First-principles data

formula & space group & theory & adsorption energy E$_{ads}$ of COOH calculated with the HSE06 hybrid functional [eV] & HSE06 adsorption energy difference (COOH minus HCOO) [eV] & adsorption energy E$_{ads}$ of HCOO calculated with the HSE06 hybrid functional [eV] \\
\hline
ReAu$_{11}$Bi$_{6}$Sb$_{12}$Te$_{6}$ (10$\bar{1}$1) surface & P$\bar{3}$ & the study of adsorption in HSE06 (starting from r2SCAN's structures) & -0.74 & 0.09 & -0.83 \\